[DFT-PBEsol] SnPdScLi(110) surface (F-43m), 6.8 Å film: electron work function = 3.09 eV